Calculated properties

[HISS] Si vacancy near the interface of SiO2 on 4H-SiC(11-20), 6.8 Å into the 4H-SiC from interface 2, at a site bonded to 4 C (remark: one site in one model; shallow levels aren't counted; the defect moves or rebonds away from this site): favored charge state with the Fermi energy at the 4H-SiC VBM = 2 e, stable charge state for EF at the 4H-SiC conduction band minimum = -3 e